Compound & Symmetry & System & Functional & Remark & Result \\
\hline
zinc-blende GaAs & F-43m & Pt on Ga's site, charge +1, no free-carrier scattering & r2SCAN + T-matrix and Boltzmann transport & this method missed its lab check on dopants that give free carriers; the defect's scattering is probably a little low; rough, as its electronic state depends on the k-points; rough, as its distortion may be an artifact of one k-point; sensitive to a small gap between the defect's levels & lattice thermal conductivity at 300 K (1e17 defects/cm³) 42.0 W/(m K); lattice thermal conductivity at 300 K (1e18 defects/cm³) 38.9 W/(m K); lattice thermal conductivity at 300 K (1e19 defects/cm³) 28.9 W/(m K); lattice thermal conductivity at 300 K (1e20 defects/cm³) 13.1 W/(m K); lattice thermal conductivity at 300 K (1e21 defects/cm³) 3.43 W/(m K) \\
Mo(100) surface carrying 10.1 adsorbed bromine atoms per nm², with no termination before adsorption & - & reaction 1/2 Br2(g) → Br(surface), lateral cell area of 0.79 nm² & RPBE//r2SCAN+rVV10 & r2SCAN+rVV10 missed its lab check; r2SCAN+rVV10's magnetism here may be an artefact & mean reaction energy (from zero up to this coverage) -1.79 eV; mean reaction energy (from 7.6 per nm² up to this coverage) -0.49 eV \\
amorphous gallium-zinc oxide (5:1 Ga:Zn) & - & O atom (bonded to 3 Ga; 3.02 Å from the defect) at an O vacancy with two H 2.7 and 4.2 Å away (charge +2; as one H on metal and a hydroxyl; the missing O was bonded to 3 Ga; the metals nearest to the vacant site are Ga at 2.0 Å, Ga at 2.1 Å, Ga at 2.4 Å, Ga at 2.8 Å and Ga at 3.4 Å) & r²SCAN & not checked against measurements; a learned potential made the glass; without the cell's charged background, about 0.2 eV higher per unit of positive charge; with the core hole its sign may differ & initial-state O 1s binding-energy shift (relative to its element's mean in the defect-free film) -0.56 eV; initial-state O 1s binding-energy shift (relative to the same atom without the defect) 0.15 eV \\
F atom transfer from adsorbed AlF2I to the Al-terminated NiAl(100) surface, leaving AlFI* & - & - & rev-vdW-DF2 & this method missed its lab check & activation barrier from the adsorbed reactant 0.50 eV; energy of the transition state relative to the gas-phase reactant -2.40 eV \\
decomposition of MoBr3* into MoBr2* and Br* over the Mo/Si-terminated (110) facet of MoSi2 in its tetragonal phase & - & - & optB88-vdW//rev-vdW-DF2 & the same calculation in rev-vdW-DF2 missed its lab check; no saddle, and the path may rise further; the top lies below the separated reactants or products & energy of the proposed path's top above the adsorbed reactant 0.06 eV \\
Ni3Al & Pm-3m, No. 221 & site-exchange disorder, long-range order parameter S = 0.49 (S = 1 fully ordered, S = 0 fully random), ferromagnetic starting moments & LDA on PBEsol geometries & any ferromagnetism of this host is weak, and may not be real & density of states at the Fermi level 1.0 states/(eV atom); energy above the perfect crystal 0.094 eV/atom \\
beta-Ga2O3 & C2/m, No. 12 & Se on the O site (Se_O), 4-fold Ga-coordinated O site, mean distance 2.01 Å, total magnetic moment 0 μB for q = +4 and 1 μB for q = +3, metastable configuration for q = +3 & HSE & it has rearranged away from the named sites; one charge is never the lowest (negative U); an unsure charge correction & mass-weighted displacement ΔQ between the charge states (+4/+3) 3.88 amu^½ Å; largest displacement of an atom between the charge states (+4/+3) 0.35 Å \\
rs-CaO (16-f.u. supercell, 4 Ca replaced with Ba) & - & one stress-free quasi-random supercell, space group: P1, pseudocubic axes: a ≤ b ≤ c, single domain, temperature: 0 K, strain: fixed & DFT-LDA & the same calculation in r2SCAN+rVV10 missed its lab check & mean static permittivity 22.8; static permittivity along a 23.8; static permittivity along b 23.2; static permittivity along c 21.6 \\
amorphous In-Zn oxide (In:Zn = 1:2) & - & O atom (bonded to 2 In and 2 Zn; 3.29 Å from the defect) at interstitial H (charge -1; as H on metal; nearest metals Zn at 1.6 Å, Zn at 1.7 Å, Zn at 3.2 Å, Zn at 3.2 Å and Zn at 3.2 Å) & r²SCAN & not checked against measurements; a learned potential made the glass; usually not the lowest form at this charge; without the cell's charged background, about 0.2 eV higher per unit of positive charge; with the core hole its sign may differ & initial-state O 1s binding-energy shift (relative to its element's mean in the defect-free film) -0.17 eV; initial-state O 1s binding-energy shift (relative to the same atom without the defect) -0.04 eV \\
HfO2 & Pca21, No. 29 & interstitial O (O_i), spin-polarized, total moment 1 μB at charge state -1 and 0 μB at charge state -2 & HSE & one charge is never the lowest (negative U); such values missed their lab check & relaxation energy (charge -1, from the geometry of charge -2) 1.46 eV; Huang Rhys factor (charge -1, from the geometry of charge -2) 46; effective phonon energy (charge -1, along the -1/-2 configuration coordinate) 28 meV; relaxation energy (charge -2, from the geometry of charge -1) 1.85 eV; Huang Rhys factor (charge -2, from the geometry of charge -1) 52; effective phonon energy (charge -2, along the -1/-2 configuration coordinate) 32 meV \\
SiH3Cl* dissociation to SiH3* and Cl* on CH3CH(CH3)O-precovered (4.4 nm⁻²), Si-terminated C54-TiSi2(111) & - & simulation cell of 1.36 nm² in the surface plane & harmonic transition-state theory on r2SCAN+rVV10//rev-vdW-DF2 & the same calculation in rev-vdW-DF2 missed its lab check on clean surfaces' barriers; the layer has a lower arrangement that the search missed; the saddle has no imaginary mode on a rigid slab; the surface itself rearranges; counts from the reactant's rearranged layer; the top may be too high, as its layer is in a higher form than the reactant's; the search may have missed a lower arrangement of the layer; further bonds break past the saddle & log10 of the reaction probability per collision from the gas (300 °C, if the layer doesn't block it) -10.6 \\
fluorinated α-Al2O3(0001), with 10.2 F per nm² & - & ligand transfer F* + AlCl(CH3)2 → CH3* + AlFCl(CH3), which hands CH3 to a top Al atom (originally bonded to 2 O and 2 F; already with 2 CH3 in place of as many F), 1.37 nm² cell & ωB97M-V//r2SCAN+rVV10 & not checked against measurements; a state may be metastable; the starting surface has a lower form & reaction energy (from the separated reactants to the separated products, in the surface's lowest form found) 1.31 eV \\
Hf_i in amorphous Cu50Zr50 & - & largest-void insertion with ionic relaxation, mean of the per-site values & r²SCAN & not checked against measurements; a learned potential made the glass & solution energy (against bulk Hf) 0.79 eV \\
Nb on Ni's site in amorphous Ni55W45 & - & mean over sites & r²SCAN & not checked against measurements; a learned potential made the glass & substitution energy (against bulk Nb and bulk Ni) 0.44 eV \\
amorphous In-Ga oxide (In:Ga = 2:1) & - & Ga atom (bonded to 4 O at 1.83 to 1.89 Å), defect-free, quenched sample 7 & r²SCAN & such values missed their lab check; a learned potential made the glass; the sign means little, as η is near 1 & quadrupole coupling C_Q of ⁷¹Ga 13.5 MHz; field-gradient asymmetry η 0.90 \\
Si3Ge (P-4m2) with Bi on 3.12% of the Ge sites (3.8×10²⁰ cm⁻³) & - & ordered alloy, periodic array of neutral dopants, at the undoped r2SCAN lattice, no spin-orbit coupling & HSE06 on r2SCAN geometries & not checked against measurements; the sampled k-points may miss some valleys & Fermi level above the conduction band edge (undoped host with as many electrons in jellium) 0.301 eV \\